Computed values

crystal	functional	remark	result
LaScxIn1−xO3 (x = 0.75)/PbHfO3 heterojunction, (001) orientation, at the in-plane lattice constant of NdScO3	a dielectric-dependent hybrid + SOC	-	valence band offset of LaSc0.75In0.25O3 with respect to PbHfO3 -0.607 eV; calculated bandgap of LaSc0.75In0.25O3 6.434 eV; calculated bandgap of PbHfO3 3.099 eV
β-AlInxGa1−xO3 (x = 0.25)/β-AlGaO3 heterojunction, (001) orientation, at the in-plane lattice constant of β-AlGaO3	a dielectric-dependent hybrid + SOC	this method failed a lab check: barrier for holes	valence band offset of β-AlIn0.25Ga0.75O3 with respect to β-AlGaO3 0.016 eV
β-Ga2O3/β-Al1.5In0.5O3 on β-Al0.75In0.5Ga0.75O3(010)	a dielectric-dependent hybrid + SOC	this method failed a lab check: barrier for holes	valence band offset of β-Ga2O3 with respect to β-Al1.5In0.5O3 0.264 eV
SrZrO3/SrSnO3 heterojunction, (001) orientation, at the in-plane lattice constant of SrSnO3	a dielectric-dependent hybrid + SOC	-	valence band offset of SrZrO3 with respect to SrSnO3 0.113 eV; calculated bandgap of SrZrO3 5.894 eV; calculated bandgap of SrSnO3 4.281 eV
ZnSe/Al0.4375Ga0.5625As on GaAs(110)	HSE06 + SOC	-	valence band offset of ZnSe with respect to Al0.4375Ga0.5625As -0.777 eV; calculated bandgap of ZnSe 2.318 eV; calculated bandgap of Al0.4375Ga0.5625As 1.921 eV
LaScO3/LaGaxSc1−xO3 (x = 0.75) heterojunction, (001) orientation, at the in-plane lattice constant of LaGa0.75Sc0.25O3	a dielectric-dependent hybrid + SOC	-	valence band offset of LaScO3 with respect to LaGa0.75Sc0.25O3 0.066 eV; calculated bandgap of LaScO3 6.212 eV; calculated bandgap of LaGa0.75Sc0.25O3 6.467 eV
LaScO3/PbHfxGe1−xO3 (x = 0.5) heterojunction, (001) orientation, at the in-plane lattice constant of LaScO3	a dielectric-dependent hybrid + SOC	-	valence band offset of LaScO3 with respect to PbHf0.5Ge0.5O3 -0.807 eV; calculated bandgap of LaScO3 6.168 eV; calculated bandgap of PbHf0.5Ge0.5O3 3.138 eV
NaTaO3/KNbO3 on NaTaO3(001)	a dielectric-dependent hybrid + SOC	-	valence band offset of NaTaO3 with respect to KNbO3 -0.300 eV; calculated bandgap of NaTaO3 4.481 eV; calculated bandgap of KNbO3 2.997 eV